Computed values

According to ωB97M-V//ωB97X-D3(BJ), the gas-phase dissociation AlMe2(NEt2)⁺ → AlMe2 + NEt2⁺ (rearranged) (remark: not checked against measurements) has a dissociation energy D_0 of 1.77 eV. At the ωB97M-V//ωB97X-D3(BJ) level, the dissociation of CO(OH)₂⁺ into HOCO⁺ and OH in the gas phase (parent molecule: carbonic acid) (remark: not checked against measurements) shows a dissociation energy D_0 of 1.71 eV. According to ωB97M-V//ωB97X-D3(BJ), the gas-phase dissociation Ir(C5Me5)(cod)⁺ → Ir(C5Me5) + cod⁺ (cod: 1,5-cyclooctadiene) (remark: not checked against measurements; a ground state's spin is unsure) has a dissociation energy D_0 of 7.53 eV. According to ωB97M-V//ωB97X-D3(BJ), the gas-phase dissociation Mo(CO)2(PMe3)⁺ → Mo(CO)(PMe3) + CO⁺ (remark: not checked against measurements) has a dissociation energy D_0 of 10.24 eV. According to ωB97M-V//ωB97X-D3(BJ), the gas-phase dissociation GaH2(NMe2)⁻ → GaH2 + NMe2⁻ (remark: not checked against measurements; the ion is at best metastable) has a dissociation energy D_0 of 2.89 eV. At the ωB97M-V//ωB97X-D3(BJ) level, the gas-phase dissociation Mo(NtBu)2⁻ → Mo(NtBu)⁻ + NtBu (remark: not checked against measurements) shows a dissociation energy D_0 of 5.15 eV. According to ωB97M-V//ωB97X-D3(BJ), the gas-phase dissociation InH(NMe3)⁻ (in loosely held pieces) → In(NMe3) + H⁻ (remark: not checked against measurements; the ion is at best metastable; a dipole-bound anion wouldn't show in this basis) has a dissociation energy D_0 of 1.78 eV. At the ωB97M-V//ωB97X-D3(BJ) level, the gas-phase dissociation SiH2MeCl⁺ → SiH2Me + Cl⁺ (remark: not checked against measurements) shows a dissociation energy D_0 of 7.40 eV. At the ωB97M-V//ωB97X-D3(BJ) level, the gas-phase dissociation [(MgBr2)2]⁺ → MgBr2⁺ + MgBr2 (remark: not checked against measurements) shows a dissociation energy D_0 of 2.37 eV. According to ωB97M-V//ωB97X-D3(BJ), the gas-phase dissociation GaH3(NHMe2)⁻ (in loosely held pieces) → GaH2(NHMe2)⁻ (as loosely held pieces) + H (remark: not checked against measurements; the ion is at best metastable; a dipole-bound anion wouldn't show in this basis) has a dissociation energy D_0 of 2.43 eV. According to ωB97M-V//ωB97X-D3(BJ), the gas-phase dissociation InMe(tBu)⁺ → In(tBu) + CH3⁺ (remark: not checked against measurements) has a dissociation energy D_0 of 5.28 eV. According to ωB97M-V//ωB97X-D3(BJ), the gas-phase dissociation Nb(NtBu)Cl⁺ → NbCl + NtBu⁺ (rearranged) (remark: not checked against measurements) has a dissociation energy D_0 of 4.49 eV. According to ωB97M-V//ωB97X-D3(BJ), gas-phase elimination of an atomic chlorine anion from InFCl⁻ to leave InF (remark: not checked against measurements) has a dissociation energy D_0 of 1.40 eV. According to ωB97M-V//ωB97X-D3(BJ), the gas-phase dissociation Ir(hfac)(cod)⁻ → Ir(cod)⁻ + hfac (cod: 1,5-cyclooctadiene, hfac: hexafluoroacetylacetonato) (remark: not checked against measurements) has a dissociation energy D_0 of 6.81 eV. According to ωB97M-V//ωB97X-D3(BJ), the gas-phase dissociation LaHEt2⁻ → LaEt2⁻ (rearranged) + H (remark: not checked against measurements) has a dissociation energy D_0 of 2.83 eV. At the ωB97M-V//ωB97X-D3(BJ) level, the gas-phase dissociation IrBr(CO)3⁺ → Ir(CO)3⁺ + Br (remark: not checked against measurements) shows a dissociation energy D_0 of 2.21 eV. According to ωB97M-V//ωB97X-D3(BJ), the gas-phase dissociation AlH2(NEt2)⁺ → AlH(NEt2)⁺ + H (remark: not checked against measurements) has a dissociation energy D_0 of 1.73 eV. According to ωB97M-V//ωB97X-D3(BJ), gas-phase elimination of an atomic oxygen anion from AsOI₂⁻ to leave AsI₂ (remark: not checked against measurements) has a dissociation energy D_0 of 6.01 eV. At the ωB97M-V//ωB97X-D3(BJ) level, the gas-phase dissociation SnH3(OMe)⁺ → SnH2(OMe)⁺ + H (remark: not checked against measurements) shows a dissociation energy D_0 of 1.30 eV. At the ωB97M-V//ωB97X-D3(BJ) level, the gas-phase dissociation FeCp(SiH3)(CO)2⁻ → Fe(SiH3)(CO)2⁻ + Cp (remark: not checked against measurements; the double hybrid and the other functionals disagree; spin-contaminated) shows a dissociation energy D_0 of 2.79 eV. At the ωB97M-V//ωB97X-D3(BJ) level, the dissociation of BCl₂(PH₃)⁺ into BCl₂⁺ and PH₃ in the gas phase (remark: not checked against measurements) shows a dissociation energy D_0 of 1.95 eV. According to ωB97M-V//ωB97X-D3(BJ), gas-phase elimination of an atomic bromine anion from BClBr₂⁻ to leave BClBr (remark: not checked against measurements) has a dissociation energy D_0 of 1.70 eV. At the ωB97M-V//ωB97X-D3(BJ) level, the gas-phase dissociation TaH2Cl3⁺ (rearranged) → TaHCl3 + H⁺ (remark: not checked against measurements) shows a dissociation energy D_0 of 7.49 eV. At the ωB97M-V//ωB97X-D3(BJ) level, the gas-phase dissociation SiH3(iBu)⁺ → SiH2(iBu)⁺ + H (remark: not checked against measurements) shows a dissociation energy D_0 of 1.07 eV.